DFT results

crystal  space group  case  experimental value  theory  result
Ti2ScB6  P6/mmm  -  -  DFT-r2SCAN  formation energy -1.04 eV/atom
Sn2Be3P4Se  I-4m2  -  -  HSE06 with spin-orbit coupling where it matters, over all directions  mean electron effective mass 0.50 m_e
Hg2TeI2  P2_12_12_1  temperature: 300  -  Boltzmann equation in PET-MAD, on a structure that the potential relaxed and DFT didn't  mean width of the phonons, as a share of their frequency, at 300 K by the Boltzmann equation in a learned potential 19.10 %
wurtzite-derived BeCN2  -  -  -  DFT-r2SCAN  net magnetic moment 0.00 μB/atom
FeCo2  I4/mmm  -  -  DFT-r2SCAN  formation energy -0.14 eV/atom
CrO2  Pbca  -  CrO2 (P42/mnm): saturation magnetisation = 0.647 T (298 K)  r2SCAN+U  largest atomic moment 1.89 μB; magnetisation 0.79 T; size of the spin polarisation at Fermi level 100 %; lead of parallel spins over the best other order 77 meV per magnetic atom
Sn2ZrO6  C2/m  -  -  DD-r2SCANH with spin-orbit coupling  theoretical band gap 5.12 eV
(010)-oriented B2CN surface  Pmma  -  -  DFT-r2SCAN  surface energy 2.36 J/m2
InGeSiP  Cc  -  -  a fit to the RPA's screening (on r2SCAN's bands)  inverse range of the screening 1.20 Å⁻¹
TeSeO4  Pbam  -  -  r2SCAN+rVV10  net magnetic moment 0.00 μB/atom
Mn4Fe  P213  -  -  DFT-r2SCAN  net magnetic moment 0.00 μB/atom
Bi5Pd3Te  P3m1  -  -  DFT-PBEsol  bulk modulus 87 GPa
AuPd2Ra2  Cmcm  -  -  DFT-r2SCAN  formation energy -0.55 eV/atom
PtNi3Si4  P2_1/m  -  -  linear response in r2SCAN  electron-phonon coupling λ 0.29
Co3V3O  Fd-3m  -  -  DFT-r2SCAN  net magnetic moment 1.14 μB/atom
Ti3Zn2O8  R32  -  ZnTi1.5O4 (alloy, spinel, Fd-3m): density = 4.52 g/cm³ (X-ray density)  r2SCANh  theoretical least direct gap 3.62 eV; density 4.63 g/cm³; energy above competing phases 95 meV/atom